DFT results

Task: estimate the SevenNet-0 (machine-learned potential) result for tetragonal Mn5B2Si (I4/mcm).
Answer: V/N 10.0 Å³ per atom

Task: estimate the MACE-MPA-0+D3(BJ) (machine-learned potential) result for monoclinic BiCaSe2Br (C2/m).
Answer: V/N 29.3 Å³ per atom